[hybrid DFT (HSE06)] La3PdGe3 (1 0 0) surface in Imm2, orthorhombic, thickness t = 10.6 Å: work function = 2.94 eV
[DFT (PBEsol)] Zr3RuO in Cmcm, (110) surface, 9.4 Å film: work function = 3.32 eV
[HISS] Ir2CoPt (11-20) surface in R3m, rhombohedral, thickness t = 8.1 Å (remark: doubtful): work function = 4.62 eV
[optB88-vdW] Pd2Au2Cu in C2/m, (110) surface, 10.6 Å film: work function = 5.17 eV